Formula	System	Method	Remark	net Ta gain per ALD cycle at a substrate temperature of 400 °C [atoms/nm²]
thermally activated (plasma-free) ALD of Al3Ta on Al3Ta(110) with Al termination, exposures in the order Ta(CH3O)5, Al(CH3)2Cl, H2	doses: 10 Pa for 2 s then 100 Pa for 10 s then 100 Pa for 10 s, with 5 s purges	a mean-field microkinetic model on RPBE//rev-vdW-DF2 (worse than guessing on published processes)	this model missed its lab check; the model has no sink for the precursor's carbon, so any that stays limits growth; saturation is unsure, as dense layers rebuild the surface; the cycles deposit an excess of the co-reactant's metal, with solid C favoured; the co-reactant alone keeps depositing its own metal	0.015